Crystal; Symmetry; System; Theory; Remark; Calculated band gap [eV]; observed
In5NP3As; No. 8; (010)-oriented surface, 6.1 Å film; HISS; -; 1.72; -
silver indium selenide (AgInSe2); No. 33; (010)-oriented surface, 8.5 Å film; HSE06; -; 1.93; bulk AgInSe2 (chalcopyrite, I-42d): band gap 1.24 eV (direct)
ZrTiGe; Ima2; -; MS2; -; 0.00; -
WInO4; P21/c; (001) surface, 10.6 Å film; HSE12s+SOC; -; 1.94; -
CaRuRhAs2; No. 119; (100)-oriented surface, 6.1 Å film; r²SCAN; -; 0.00; -
ordered Sr2PtCd3Al2.5Ga1.5; No. 42; -; HSE06; -; 0.00; -
InGa3N3As; No. 8; -; optB88-vdW; -; 0.00; -
In3GaAlSb5; Imm2; -; HSE06; -; 0.61; -
RbAuS2; No. 63; (100)-oriented surface, 14.2 Å film; HSE06; -; 1.51; -
Ti2VSn2S10; No. 12; 2D slab, 2 layers; HSEsol; -; 0.75; -
CaZnP; No. 12; (001)-oriented surface, 18.8 Å film; HSE06; -; 1.32; -
Yb2H2BrCl; P4mm; -; optB86b-vdW; 4f levels left out; 4.16; -
La3Au2Si4; No. 12; (001)-oriented surface, 8.3 Å film; r²SCAN; -; 0.00; -
K2Li2SnTe4; No. 42; (110)-oriented surface, 17.3 Å film; r²SCAN; -; 1.50; -
IrCuZnGa; -; thin (100)-oriented layer, about 10 Å thick; HSE06; -; 0.00; -
La3Co2Ga3; C2/m; (010) surface, 10.9 Å film; rMS-RPBEl; -; 0.00; -
SrIn5; No. 65; (100)-oriented surface, 7.0 Å film; HISS; -; 0.00; -
Sc2TaC2; No. 15; -; GGA-PBEsol; -; 0.00; -
Au8Al; C2/m; (100) surface, 13.2 Å film; HSE06; -; 0.00; -
AgAuHg2S2; No. 2; -; LDA; -; 0.71; -
UCo; No. 199; (110)-oriented surface, 4.4 Å film; GGA-PBEsol; -; 0.00; -
WSnS4; No. 59; -; HISS; -; 0.00; -
In2MnZr2S6; No. 12; -; HSE06; not the ground state; 1.11; -
Tl2MnSiSe4; I-42m; (100) surface, 4.0 Å film; HSE06; not the ground state; 1.04; -